DFT results

- Ba1 Cu1 O2 [Cmcm]: r²SCAN+rVV10 formation energy -1.89 eV/atom
- N2 Ta2 Y1 [R-3m]: r2SCAN formation energy -1.32 eV/atom
- B2 Lu4 O9 [P1]: PBE formation energy -3.17 eV/atom
- Cr1 H8 Zr1 [I-4]: r2SCAN formation energy -0.07 eV/atom
- Cs2LiCr3F12 [R-3m]: r²SCAN+U formation energy -3.13 eV/atom
- Ca1 F8 Hg6 [R-3m]: r²SCAN+rVV10 formation energy -1.89 eV/atom
- Sc2Zr2NbGa3 [I4/m]: PBE formation energy -0.50 eV/atom
- Ru1 Si1 V6 [Pm-3]: r2SCAN formation energy -0.40 eV/atom
- Pd1 Pt1 S2 [P4<sub>2</sub>/m]: HSEsol formation energy -0.60 eV/atom
- Cs3 Ni1 O6 [P1]: r²SCAN+U formation energy -1.09 eV/atom
- TaFe3B2 [P6/mmm], no spin: r2SCAN formation energy -0.13 eV/atom
- F4 Li1 Mo1 [C222<sub>1</sub>]: r²SCAN+U formation energy -2.86 eV/atom